Mn2Ge3O8 (space group C2/m)
functional: r2SCAN+U
modulus of rigidity: 57 GPa
Young's modulus E: 153 GPa

NaP5 (space group Pnma)
functional: r2SCAN
bulk modulus K: 41 GPa

Sc8ZrN6 (space group R-3)
functional: r2SCAN
bulk modulus K: 133 GPa

MnFe4SiB2 (space group I4/mcm)
functional: r2SCAN
crystallographic density Dx: 6.90 g/cc
energy relative to competing phases: 31 meV/atom
cohesive energy of the solid: 5.15 eV/atom
total density of states (TDOS) at EF: 0.49 per eV per atom